formula; space group; system; theory; remark; E_surf [J m-2]
CoSb2-type P2Rh; -; (100) slab, 15.8 Å thick film; PBEsol; -; 1.28
SZn2Zr4; C2/m; (100) slab, 8.9 Å thick film; HSE06; doubtful: it includes the strain energy of another functional's geometry; 1.89
Ga3Ge2IrMg3; P-62m; (10-10) slab, 5.9 Å thick film; PBEsol; -; 0.93
HfMgSn2; R-3m; (10-10) slab, 5.7 Å thick film; optB86b-vdW; doubtful: it includes the strain energy of another functional's geometry; 1.02
Ca2Pd3Sb2; C2/m; (100) slab, 14.9 Å thick film; optB88-vdW; doubtful: it includes the strain energy of another functional's geometry; 0.86
Al3Ir; Cmcm; (001) slab, 8.4 Å thick film; MS-B86bl; doubtful: it includes the strain energy of another functional's geometry; 1.93
CdMg2Se4Zn; I-42m; (100) slab, 5.9 Å thick film; HSE06; -; 1.00
As2GaIn3N2; Cm; (010) slab, 5.7 Å thick film; r²SCAN; -; 0.77
AlBaSnZn2; I4mm; (100) slab, 11.5 Å thick film; HSE12+SOC; doubtful: it includes the strain energy of another functional's geometry; 0.76
Pb3SnS4; C2/m; (010) surface, 6.2 Å film; HSE06; doubtful: it includes the strain energy of another functional's geometry; 0.51
CaPt2Ga2; P4/nmm; (100) surface, 4.1 Å film; vdW-DF3-opt2; doubtful: it includes the strain energy of another functional's geometry; 1.10
AuNi3Zn2; P4/mmm; (110) slab, 7.9 Å thick film; r²SCAN; -; 1.58
Hf5RhSb2; I4/mcm; (101) slab, 4.9 Å thick film; PBEsol; -; 1.52
MoRhZr6; I4/mmm; (100) slab, 9.3 Å thick film; r2SCAN+D3(BJ)-ATM; -; 1.85
Al5Ni2RuTi2; P4/mmm; (101) slab, 5.7 Å thick film; HSE06; doubtful: it includes the strain energy of another functional's geometry; 2.39
AuZr8; I4/mmm; (100) slab, 19.1 Å thick film; r²SCAN; -; 1.80
LiNbO3-type LiO3U; -; (11-20) slab, 5.4 Å thick film; PBEsol; -; 1.02
FO7Ta3; Cmmm; (010) slab, 16.0 Å thick film; r²SCAN; -; 1.33
MnCo2Ga3; P4/mmm; (110) surface, 5.9 Å film; r²SCAN; doubtful; 1.43
AsHfPZr; P-3m1; (11-20) slab, 5.5 Å thick film; HSE06; doubtful: it includes the strain energy of another functional's geometry; 1.74
HgMg2S4Zn; I-42m; (100) slab, 5.7 Å thick film; HSE06; -; 0.89
Ba3Ga2; C2/c; (110) surface, 18.4 Å film; r2SCAN+SOC; doubtful: it includes the strain energy of another functional's geometry; 0.41
FeMnSn4; I422; (100) slab, 9.7 Å thick film; PBEsol; -; 1.20
InN3Sc2; Cmcm; (001) slab, 6.8 Å thick film; LDA; doubtful: it includes the strain energy of another functional's geometry; 1.32
MnRhNiAl; F-43m; (110) surface, 8.3 Å film; PBEsol; -; 2.03
HfZn4Zr; Immm; (100) slab, 8.5 Å thick film; HISS; doubtful: it includes the strain energy of another functional's geometry; 1.88
Sr3Pt4Ge2; C2/m; (001) surface, 8.5 Å film; HSEsol; doubtful: it includes the strain energy of another functional's geometry; 0.92
Ce2Si7; Cmmm; (110) slab, 5.7 Å thick film; HSE06; doubtful: it includes the strain energy of another functional's geometry; 1.10
AgGaS2; Pna21; (010) surface, 4.0 Å film; GAM; doubtful: it includes the strain energy of another functional's geometry; 0.27
BaGaAl; P4/nmm; (100) surface, 11.1 Å film; HSE06; doubtful: it includes the strain energy of another functional's geometry; 0.71
Cu2P2Sn; P-3m1; (11-20) slab, 3.8 Å thick film; PBEsol; -; 0.71
Co5Ni6Pd; Cmmm; (010) slab, 10.4 Å thick film; EAM (force field); -; 1.98